Calculated properties

- trigonal WV2 (space group P-3m1, trigonal): r²SCAN net magnetic moment 0.1 μB per atom
- rhombohedral ordered Na0.5Li0.5PbF3 (space group R3, rhombohedral): r2SCAN+rVV10 net magnetic moment 0.0 μB per atom